Computed values

Crystal; Space group; System; Functional; Remark; Result
yttrium cobalt silver boride YCoAgB₂; No. 119; -; r²SCAN; doubtful: it includes the strain energy of another functional's geometry; enthalpy of formation -0.05 eV/atom
Ni₄As₃Bi; No. 25; -1% axial strain in the [100] direction; revPBE; -; density of electronic states g(E) within roughly 0.2 eV on either side of the Fermi level 0.621 states/eV per atom
intermetallic La₅Sn₃; No. 193; -; GGA-PBE; -; enthalpy of formation -0.70 eV/atom
Ru3IrO8; Cmmm; -; GGA-PBE; -; mean atomic volume 10.7 Å^3/atom
WMoSe3Te; P3m1; -2.4% uniaxial strain along [0001]; HSE; -; calculated electronic band gap 0.95 eV
zinc indium scandium oxide Zn₃InScO₆; No. 160; -; GGA-PBE; -; enthalpy of formation -1.90 eV/atom
Cd₃SSeTe; No. 156; -; GGA-PBEsol; doubtful; "GH 12.48 GPa; Young's modulus (Voigt–Reuss–Hill average) 34.53 GPa; elastic tensor component C11 68.33 GPa; elastic tensor component C12 43.97 GPa; elastic tensor component C13 35.28 GPa; elastic tensor component C33 81.07 GPa"
titanium phosphide (TiP); No. 225; -; LDA; -; bulk modulus B 153 GPa